{"formula": "Hf2N2S", "sg": "No. 71", "case": "Al dopant on a Hf site (AlHf)", "xc": "HSE06 hybrid DFT", "remark": "further charges may be stable", "(-/3+) defect level above the top of the valence band [eV]": 0.33, "(-/3+) defect level below the bottom of the conduction band [eV]": 2.88}